HfO2:Nb,N (antipolar Pbca, Nb = 12.5% of cations, N = 6.25% of anions) (fully relaxed, single Hf28Nb4O60N4 SQS) was studied in r2SCAN+rVV10 (remark: not checked against measurements), where its shortest axis of the pseudocubic unit cell equals 4.974 Å, its middle pseudocubic lattice parameter equals 5.041 Å and its pseudocubic long-axis length equals 5.211 Å. ZrO2 in the tetragonal P42/nmc structure with Ga replacing 6.25% of the cations, charge-balanced by vacancies on 1.56% of the O sites (lattice-matched to the polar phase's (111) plane under -2% biaxial strain, own minimum-energy orientation, cation disorder from a single Zr30Ga2O63 SQS) was studied in PBEsol (remark: not checked against measurements), where its shortest axis of the pseudocubic unit cell equals 5.048 Å, its middle pseudocubic lattice parameter equals 5.056 Å and its pseudocubic long-axis length equals 5.192 Å. P21/c ZrO2 with 12.5% of the cations replaced by Sn (fully relaxed, single Zr28Sn4O64 SQS) was studied in HSE06 (remark: not checked against measurements), where its shortest axis of the pseudocubic unit cell equals 5.146 Å, its middle pseudocubic lattice parameter equals 5.164 Å and its pseudocubic long-axis length equals 5.352 Å. Within PBEsol, polar orthorhombic (Pca21) Hf0.5Zr0.5O2 with Ge on 6.25% of the cation sites (clamped to the polar phase's (111) plane at -1% biaxial strain, in its own lowest orientation, one quasi-random Hf15Zr15Ge2O64 cell) (remark: not checked against measurements) is found to have a shortest axis of the pseudocubic unit cell of 4.990 Å, a middle pseudocubic lattice parameter of 5.024 Å and a pseudocubic long-axis length of 5.250 Å. Within LDA, ZrO2 + 12.5 at.% Lu + 12.5 at.% Ta (cation basis), orthorhombic Pbca, antipolar (fully relaxed, single Zr24Lu4Ta4O64 SQS) (remark: not checked against measurements) is found to have a shortest axis of the pseudocubic unit cell of 4.983 Å, a middle pseudocubic lattice parameter of 5.033 Å and a pseudocubic long-axis length of 5.203 Å. Within r²SCAN, P21/c HfO2 with 6.25% of the cations replaced by Si (lattice-matched to the polar phase's (001) plane under -2% biaxial strain, own minimum-energy orientation, cation disorder from a single Hf30Si2O64 SQS) (remark: not checked against measurements) is found to have a shortest axis of the pseudocubic unit cell of 4.897 Å, a middle pseudocubic lattice parameter of 5.192 Å and a pseudocubic long-axis length of 5.347 Å. Within r²SCAN, monoclinic (P21/c) HfO2 with La on 3.12% of the cation sites and F on 1.56% of the anion sites (stress-free, one quasi-random Hf31LaO63F cell) (remark: not checked against measurements) is found to have a shortest axis of the pseudocubic unit cell of 5.139 Å, a middle pseudocubic lattice parameter of 5.198 Å and a pseudocubic long-axis length of 5.312 Å. Within r²SCAN, monoclinic (P21/c) ZrO2 with Ce on 6.25% of cation sites, the dopants filling adjacent cation planes in turn, normal to the polar phase's b axis (relaxed lattice, Zr30Ce2O64 simulation cell) is found to have a shortest axis of the pseudocubic unit cell of 5.182 Å, a middle pseudocubic lattice parameter of 5.245 Å and a pseudocubic long-axis length of 5.352 Å. HfO2 in the tetragonal P42/nmc structure with Er replacing 18.8% of the cations, charge-balanced by vacancies on 4.69% of the O sites (fully relaxed, single Hf26Er6O61 SQS) was studied in LDA (remark: not checked against measurements; the tetragonal cell is distorted, and is tetragonal only on average; nearer to cubic than to tetragonal), where its shortest axis of the pseudocubic unit cell equals 5.052 Å, its middle pseudocubic lattice parameter equals 5.064 Å and its pseudocubic long-axis length equals 5.078 Å. Within r2SCAN+rVV10, antipolar orthorhombic (Pbca) Hf0.75Zr0.25O2 with uncompensated vacancies on 1.56% of the O sites (stress-free, one quasi-random Hf24Zr8O63 cell) (remark: not checked against measurements) is found to have a shortest axis of the pseudocubic unit cell of 5.002 Å, a middle pseudocubic lattice parameter of 5.047 Å and a pseudocubic long-axis length of 5.230 Å. monoclinic ZrO2, space group P21/c, doped with lanthanum (18.8% of cation sites) and containing 4.69% compensating oxygen vacancies (fully relaxed, single Zr26La6O61 SQS) was studied in HSE06 (remark: not checked against measurements), where its shortest axis of the pseudocubic unit cell equals 5.257 Å, its middle pseudocubic lattice parameter equals 5.292 Å and its pseudocubic long-axis length equals 5.387 Å. Within PBEsol, polar orthorhombic (Pca21) HfO2 (clamped to the polar phase's (111) plane at -1% biaxial strain, in its own lowest orientation) (remark: not checked against measurements) is found to have a shortest axis of the pseudocubic unit cell of 4.999 Å, a middle pseudocubic lattice parameter of 5.025 Å and a pseudocubic long-axis length of 5.205 Å.